Calculated properties

An In atom (bonded to 6 O; 3.03 Å from the defect) at interstitial H (charge -1; as a hydroxyl; nearest metals In at 2.6 Å, In at 2.6 Å, Ga at 2.8 Å, Ga at 2.9 Å and In at 2.9 Å) in amorphous InGaO_x (In/Ga = 2/1) was studied in r2SCAN meta-GGA (remark: not checked against measurements; a learned potential made the glass; it may ionize in a larger cell; metals trap two of the electrons, and in HSE06 such forms are almost never as stable as charge +1; includes a lasting rearrangement of the glass; without the cell's charged background, about 0.2 eV higher per unit of positive charge; with the core hole its sign may differ), where its initial-state indium 1s core-electron binding energy minus its mean value in the film without defects equals -0.41 eV and its In 1s binding energy shift in the initial-state approximation, relative to the same atom without the defect equals -0.26 eV.
the reaction Ru(EtCp)2* → Ru(EtCp)* + (EtCp)* on Ru(0001) precovered with 3.8 CO per nm² (1.59 nm² cell) was studied in r²SCAN+rVV10//rev-vdW-DF2 (remark: the same calculation in rev-vdW-DF2 missed its lab check on clean surfaces' barriers; the saddle is mainly another motion than the bond's breaking), where its transition-state energy relative to the adsorbed reactant equals 1.23 eV.
Within transition-state theory on RPBE, a single Rh adatom on Rh(111) with a quarter monolayer of S (remark: not checked against measurements; the added element's arrangement is assumed; the prefactor is assumed, and may be tenfold off) is found to have a jump rate per path along the easiest diffusion direction at 25 °C of 6300 s⁻¹, a jump rate per path along the easiest diffusion direction at 100 °C of 510000 s⁻¹, a jump rate per path along the easiest diffusion direction at 250 °C of 8.2e+07 s⁻¹ and a jump rate per path along the easiest diffusion direction at 400 °C of 1.5e+09 s⁻¹.
the reaction Al(N(CH3)2)(acac)* → Al(N(CH3)2)* + acac* on Al-terminated NiAl(100) (acac: acetylacetonate) was studied in harmonic transition-state theory on rev-vdW-DF2 (remark: this method missed its lab check on barriers), where its log10 of the forward rate coefficient in s⁻¹ at 200 °C equals 3.2, its log10 of the forward rate coefficient in s⁻¹ at 300 °C equals 5.1, its log10 of the forward rate coefficient in s⁻¹ at 400 °C equals 6.5 and its common logarithm of the rate constant of the back reaction in s⁻¹ per site, at 300 °C and unit coverages equals 6.1.
an unsupported 6-cation-layer HfO₂ (101) slab cleaved from the tetragonal P42/nmc phase (indexed on a 3.6 × 3.6 × 5.2 Å cell, with 2 H2O taken up on each face, doped with 1 Al for Hf and 1 interstitial H per 45 Å² cell, dopants in the second cation layer at the face with the lower vacuum level before doping) was studied in PBEsol on r²SCAN+rVV10 geometries (remark: not checked against measurements; the doped film is only metastable; sensitive to the arrangement of H), where its Δ(ΔE_vac) on doping (higher minus lower vacuum-level face of the undoped film) equals -0.15 eV.
Within r²SCAN+rVV10, polar orthorhombic (Pca21) ZrO2 with Ba on 6.25% of the cation sites and Ta on 12.5% of the cation sites (stress-free, one quasi-random Zr26Ta4Ba2O64 cell, uniform polarization reversal with the polar and spacer layers swapping roles) is found to have a transition-state cell volume normalized per cation site of 34.86 Å³ and a computed band-gap energy (at the transition state) of 3.76 eV.
Within r2SCAN meta-GGA, a Zn atom (bonded to 4 O; 2.90 Å from the defect) at an O vacancy holding two H (charge +2; as one H on metal and a hydroxyl; the missing O was bonded to 4 Zn; nearest metals Zn at 1.7 Å, Zn at 2.0 Å, Zn at 2.2 Å, Zn at 2.6 Å and In at 3.1 Å) in amorphous InZnO_x (In/Zn = 1/5) (remark: not checked against measurements; a learned potential made the glass; includes a lasting rearrangement of the glass; without the cell's charged background, about 0.2 eV higher per unit of positive charge; with the core hole its sign may differ) is found to have an initial-state zinc 1s core-electron binding energy minus its mean value in the film without defects of 0.56 eV and a Zn 1s binding energy shift in the initial-state approximation, relative to the same atom without the defect of -0.01 eV.
A substitutional Be impurity at the Ga site neighboring a Ga vacancy in Ga1 N1 (lowest-energy structure taken separately for each charge) was studied in DD-r²SCAN (remark: the pair may not be bound; not checked against measurements), where its charge-state -3 relaxation volume, Fermi level pinned to the valence band edge equals -2.0 Å³, its V_rel (q = -3, E_F = CBM) equals -20.1 Å³, its linear strain dependence of the formation energy under in-plane biaxial tension on (001), defect charge -3, Fermi level pinned at the valence band edge equals 107 meV/%, its strain sensitivity of the defect formation energy under [100] uniaxial tensile stress, signed minimum over orientations (q = -3, Fermi level at VBM) equals 24 meV/% and its maximum strain derivative of the defect formation energy over orientations, uniaxial tension along [100], charge state -3, Fermi level at the VBM equals 50 meV/%.
Within RPBE, P substituting for Al at the coincidence interface of RuAl(110) with Ta-terminated WC-type TaN(0001) (one solute atom per 1.51 nm², matched at 6:10 surface cells, rotated by 24.7°, TaN strained by 1.6% and -0.5%) (remark: not checked against measurements; an idealized interface, with no sites tried inside the TaN) is found to have a min E_seg vs. substitutional solute in bulk RuAl (E_seg < 0: segregation favored) of -0.62 eV.
initially bare ZrN(100), after replacing 7.2 N per nm² by 2 O each (0.84 nm² cell) was studied in r²SCAN+rVV10 (remark: a rebuilt layer, which a real surface needn't reach), where its N_broken (back bonds, per cell) equals 2.
Within rev-vdW-DF2, the band of the O-H stretch of hydrogen-bonded OH bonded to two Hf (2 modes per cell) at the reacting site before the step O-H* + SiH3(NSi2H6) → O-SiH3* + disilazane on hydroxylated (1̄11) surface of monoclinic HfO₂ with 2.3 terminal OH/nm² and 2.3 bridging OH/nm² (cell area 1.3 nm²) (remark: such values missed their lab check in r2SCAN+rVV10) is found to have a harmonic band position averaged over modes with intensities as weights of 2947 cm^-1.
Mo(C₆H₆)₂ adsorbed on CO-precovered Mo(321) with 6.6 CO per nm² (surface cell area 1.67 nm²) was studied in RPBE//rev-vdW-DF2 (remark: the same calculation in rev-vdW-DF2 missed its lab check on clean surfaces; a bond is so stretched that an adsorbate may be little more than its pieces; an adsorbate's ring lies on the surface, and has nearly left its metal), where its adsorption energy penalty vs. the clean surface (positive = weaker binding) equals 2.81 eV.
The band of the O-H stretch of hydrogen-bonded OH bonded to two Al and Hf (the lower in wavenumber of 2 such; one mode per cell) at the reacting site after the step O-H* + Hf(OMe)4 → O-Hf(OMe)3* + MeOH on surface-hydroxylated α-Al₂O₃(0001) with bridge-bonded OH at an areal density of 15.3 nm⁻² (cell area 1.4 nm²) was studied in r²SCAN+rVV10 (remark: not checked against measurements; the product may have lower forms), where its IR intensity per cell with the field normal to the surface equals 1.8 km/mol.
The nearest metal to an H on metal at an O vacancy holding one H (charge +1) in amorphous multicomponent oxide with In, Ga and Zn cations in a mole ratio of 1:3:6 was studied in HSE06 ΔSCF on r²SCAN geometries (remark: not checked against measurements; a learned potential made the glass; without the cell's charged background, about 0.2 eV higher per unit of positive charge; some sites include a lasting rearrangement of the glass), where its Ga 2p XPS binding-energy shift from the element's average in the defect-free film (mean over 13 Ga-occupied sites) equals 0.19 eV, its lower end of the range of Ga 2p binding-energy shifts ΔE_b at 13 Ga sites (zero at the Ga mean of the film without defects) equals -0.20 eV, its Ga 2p core-level binding energy shift relative to the Ga average in the defect-free film (maximum over 13 sites where the atom is Ga) equals 0.58 eV, its Zn 2p XPS binding-energy shift from the element's average in the defect-free film (mean over 9 Zn-occupied sites) equals 0.45 eV, its lower end of the range of Zn 2p binding-energy shifts ΔE_b at 9 Zn sites (zero at the Zn mean of the film without defects) equals 0.14 eV and its Zn 2p core-level binding energy shift relative to the Zn average in the defect-free film (maximum over 9 sites where the atom is Zn) equals 0.69 eV.
Within binary-encounter-Bethe (BEB) theory on G0W0 levels//ωB97X-D3(BJ), gaseous Al(vinyl)3 (name: trivinylaluminium) (remark: this method missed its lab check) is found to have a maximum total electron-impact ionization cross section of 19.1 Å².
C on Si's site next to Mg on Si's site in 4H-SiC in P63mc (4H polytype, charge -1, spin 1/2, on the quasi-cubic site of Si and the quasi-cubic site of Si, about C1 symmetry, nucleus: C with 4 C at 1.57 to 1.67 Å, part of the defect, 1.57 Å from the atom with the most spin) was studied in r²SCAN on HSE06 geometries (remark: in a test radical the isotropic part was over 25% off the all-electron value), where its ¹³C Fermi contact term a equals -17.3 MHz and its dipolar ¹³C hyperfine coupling constant T (A∥ = a_iso + 2T) equals 1.34 MHz.
the protolytic ligand substitution of NbBr₅(g) with CH₃CH(CH₃)OH(g) that produces Nb(CH₃CH(CH₃)O)Br₄(g) and releases HBr(g) was studied in ωB97X-D3(BJ), where its r(Nb–Br) of the reacting bond in the first reactant equals 2.45 Å, its MBO(Nb–Br) for the reacting bond in the first reactant equals 1.16, its Hirshfeld stockholder charge of the first reactant's niobium atom equals 0.61 e, its separation between the H and O atoms of the second reactant's reacting bond equals 0.96 Å and its MBO(H–O) for the reacting bond in the second reactant equals 0.98.
The band of the O-H stretch of weakly hydrogen-bonded OH bonded to Si (one mode per cell) at the reacting site before the step Hf-O-H* + ZnEt2 → Hf-O-ZnEt* + C2H6 (earlier: HfCl4 binds at O-H and loses Cl as HCl, then H2O replaces the grafted group's Cl with OH, releasing HCl (three times)) on α-cristobalite SiO2(101) with 4.9 single silanols per nm² (1.6 nm² cell) was studied in r²SCAN+rVV10, where its mean internuclear distance r of the bonds taking part in the stretch equals 0.964 Å, its Cartesian spring constant between the bonded atoms along the internuclear axis equals 49.1 eV/Å² and its hydrogen-bonded H···O separation equals 2.57 Å.
Within a collision-limit estimate on ωB97M-V//PBE0-D3(BJ), the gas-phase reaction LaCp2(NMe2) → LaCp2 + NMe2 (remark: not checked against measurements) is found to have a log10 of an upper bound on the high-pressure rate constant in s⁻¹ at 200 °C of -18.0, a log10 of an upper bound on the high-pressure rate constant in s⁻¹ at 300 °C of -11.4 and a log10 of an upper bound on the high-pressure rate constant in s⁻¹ at 400 °C of -6.7.
Within PBEsol on HSE06 geometries, Ru on Ga's site in zinc-blende GaP in F-43m (charge -1, spin 1, about C3v symmetry, nucleus: P with 4 Ga at 2.35 to 2.37 Å, 5.95 Å from the atom with the most spin, mean of 6 alike) (remark: the ground state is unsure) is found to have a net spin within the atom's Voronoi cell of 0.026 electrons.
An In atom (bonded to 6 O; 3.93 Å from the defect) at an O vacancy (charge +2; the missing O was bonded to 3 In and 1 Ga; nearest metals In at 2.4 Å, In at 2.5 Å, Ga at 2.7 Å, In at 2.7 Å and Ga at 3.2 Å) in amorphous InGaO_x (In/Ga = 1/1) was studied in r2SCAN meta-GGA (remark: such values missed their lab check, which had only other elements; a learned potential made the glass; the structure isn't a minimum in HSE06), where its QCC C_Q for In-115 equals 123 MHz and its quadrupolar asymmetry equals 0.40.
H_i near the Al₂O₃/InAs(001) interface with In termination (2.1 Å into the InAs from interface 2, the lower cation-terminated (001) face of InAs against Al2O3, bonded to 1 As at charge +1, bonded to 1 In at charge -1, Fermi level at the VBM of InAs, against H2 molecules) was studied in HISS (remark: one site in one model; includes a wider rearrangement of the stack; not converged with the cell's size; not checked against measurements), where its formation energy of the defect with charge q = +1 equals -0.41 eV and its formation energy of the defect with charge q = -1 equals 1.20 eV.
Within HSE06 hybrid DFT, an Ar interstitial defect in Mg1 Se8 Zn7 in F4̄3m (atomically ordered alloy) is found to have a distance between Ar and its nearest neighbor Mg in the 0 charge state of 2.49 Å.
Within r2SCAN meta-GGA, Ga segregant at the O-terminated Cu(111)/SiO₂(0001) coincidence interface (SiO₂ as α-quartz) (ground-state solute site, one solute per 0.66 nm² of interface, lattice-matched at 4:1 surface cells with a 0° twist, SiO₂ strained by 2.8% and 2.8%) (remark: an idealized interface, with no sites tried inside the SiO2) is found to have a r_min(Ga–O) measured from the solute of 1.79 Å, a r_min(Ga–Cu) measured from the solute of 2.29 Å, a Bader charge of the gallium solute of 1.21 e and a Voronoi volume of the Ga solute of 13.1 Å³.
Within HSE06 on r²SCAN geometries, an In atom (bonded to 5 O; 2.54 Å from the defect) at an O vacancy (charge +2; the missing O was bonded to 1 In, 1 Ga and 1 Zn; nearest metals Ga at 2.2 Å, In at 2.5 Å, Zn at 2.6 Å, In at 3.1 Å and Ga at 3.5 Å) in amorphous multicomponent oxide with In, Ga and Zn cations in a mole ratio of 3:2:1 (remark: such values missed their lab check, which had only other elements; a learned potential made the glass) is found to have a QCC C_Q for In-115 of -288 MHz.
the reaction HCOOH* → HCOO* + H* on Ir(111) precovered with 1.9 (EtCp) per nm² (1.61 nm² cell) was studied in rev-vdW-DF2 (remark: this method missed its lab check on clean surfaces' barriers; it binds differently on the clean surface; the clean surface's cell may differ in width), where its change in transition-state energy from the clean surface, with both energies relative to the gas equals -0.09 eV.
Within rev-vdW-DF2, 4L-WSe₂ in the AbA-BcB-CbC-AcA configuration (site order: bottom to top, uppercase = anion) (remark: not checked against measurements; sensitive to the choice of valence shells) is found to have an interlayer binding energy E_b per interface of 22.66 meV Å⁻².
Within harmonic transition-state theory on rev-vdW-DF2, the elementary step Cu(C₂H₅)* → Cu(C₂H₄)* + H* on the Al/Cu-terminated θ-CuAl₂(101) surface (remark: this method missed its lab check on barriers) is found to have a log10 of the forward rate coefficient in s⁻¹ at 200 °C of 2.9, a log10 of the forward rate coefficient in s⁻¹ at 300 °C of 4.7, a log10 of the forward rate coefficient in s⁻¹ at 400 °C of 5.9 and a common logarithm of the rate constant of the back reaction in s⁻¹ per site, at 300 °C and unit coverages of 6.5.
The recoil ejection of H from the surface of initially bare β-Si3N4(10-10), then modified (added HF: 0.8 per nm²) (primary knock-on atom H, 1.33 Å deeper than the outermost atom, 1 H–N bond to the slab, directed along the normal toward vacuum, 1.32 nm² cell, 0 K) was studied in r2SCAN meta-GGA (remark: on a coarse k-mesh that may miss the band edges), where its computed pre-kick E_gap of the slab equals 2.11 eV.
Within RPBE on r²SCAN geometries, Si diffusion via vacancies in Ni1 Si2 in Fm3̄m (diffusion of a constituent element) (remark: not checked against measurements; an upper bound; activation energies built on it missed their lab check) is found to have an activation energy for migration in three dimensions of 1.20 eV.
Be on Cu's site in Cu in Fm-3m was studied in PBEsol on r²SCAN geometries (remark: not checked against measurements), where its heat of solution of Be from bulk beryllium equals 0.01 eV.
A neutral C atom on As's site in clean GaAs(001)-c(4×4)β, strained by +3.0% in its plane (1.35 nm² surface cell) was studied in r²SCAN+rVV10, where its bond-averaged d(C–host) for C in the surface atomic layer equals 1.96 Å, its mean length of the C atom's bonds to the host (in the second atomic layer (a fourfold site next to two anions)) equals 2.04 Å, its mean length of the C atom's bonds to the host (in the second atomic layer (a threefold site next to one anion)) equals 1.97 Å, its mean length of the C atom's bonds to the host in the fourth atomic layer equals 2.02 Å, its average bond length between a C atom in the sixth atomic layer and its host neighbors equals 2.05 Å and its mean length of the C atom's bonds to the host (in the eighth atomic layer) equals 2.05 Å.